compound & functional & hyperbolic window width ΔE [eV] & C*_ab & L* & color coordinate a* & CIELAB yellow-blue coordinate b* & lowest plasma energy ħω_p over all polarisations [eV] \\
\hline
Ni3In2S2 shandite & r2SCAN+rVV10 & 0.00 & 4 & 71 & -2 & 3 & 2.48 \\